Computed values

Within Boltzmann equation in the hybrid HSE06, TlCuCd2Sb2S6 in I-42m (temperature: 300) is found to have a direction-averaged lattice thermal conductivity κ_lat at room temperature from the HSE06 phonon BTE of 0.43 W m⁻¹ K⁻¹, a phonon thermal conductivity κ_ph in the direction where it is lowest, from the Boltzmann equation with HSE06 at room temperature of 0.40 W m⁻¹ K⁻¹, a HSE06 Boltzmann-transport lattice thermal conductivity anisotropy (highest/lowest direction) at room temperature of 1.17, a mode-averaged phonon linewidth normalized by frequency at room temperature with the HSE06 hybrid functional of 4.5 % and a fraction of the lattice thermal conductivity due to wave-like tunneling at room temperature with the HSE06 hybrid functional of 41 %.
PtAuTe4 in C2/m was studied in r2SCAN+rVV10, where its net spin moment equals 0.00 μB per atom.
Gd2Po4O11 in C2/c was studied in r²SCAN, where its average volume per atom equals 14.4 Å³ per atom.
Within r²SCAN, BeInAlS4 in I-4 is found to have a calculated E_gap of 2.83 eV.
Within r2SCAN+rVV10, Ba6PdPt2 in P-3m1 is found to have a majority-minus-minority spin polarisation of the current of 0.00 %, an rms group velocity of electrons at the Fermi energy of 4.55 10⁵ m/s, a minimum directional plasma frequency of 2.15 eV, a ρλ figure of merit of 41.8 10⁻¹⁶ Ω m², a resistivity–mean free path product along the most favorable axis of 39.8 10⁻¹⁶ Ω m² and a ρλ figure of merit along the least favorable axis of 46.5 10⁻¹⁶ Ω m².
Within r²SCAN, DyMgNi4H6 in F-43m is found to have an E_f of -0.28 eV per atom.
GaCCl6F in P-1 was studied in r2SCAN+rVV10, where its crystal density equals 2.27 g/cm^3, its formation energy ΔE_cp relative to the most competing phases equals 30 meV per atom and its atomization energy per atom equals 3.13 eV per atom.
Within HSE, LuNbO4 in I41/amd (remark: without LO-TO splitting) is found to have a highest phonon wavenumber at q = 0 (without LO–TO splitting) of 933 cm⁻¹.
Within r²SCAN, CuBe4 in R-3m is found to have an average volume per atom of 8.6 Å³ per atom.
MgSi(BO3)2 in R-3 was studied in r2SCAN+U, where its average volume per atom equals 8.2 Å³ per atom.
Within r²SCAN, SrLuNiH5 in P2_1/m is found to have an incompressibility of 69 GPa.
AgNiCoO4 in P2/c was studied in r²SCAN, where its E_f equals -0.97 eV per atom.